ordered Hf₀.₅Ti₀.₅N (P4/mmm) (uniaxial strain ε = +0.8% along [110]) was studied in r²SCAN, where its calculated band gap equals 0.0 eV.
Within LAK, O3 Pb2 Zn1 (C2/m) (lattice fixed to that of Sn₂ZnO₃) is found to have a calculated band gap of 1.8 eV.
A sheet of SbNbC2 was studied in HSEsol, where its calculated band gap equals 1.2 eV.
Within GGA-PBE, rock-salt PbSe is found to have a calculated band gap of 0.3 eV. Experimentally, PbSe (Fm-3m) has a band gap of 0.27 eV (approximate).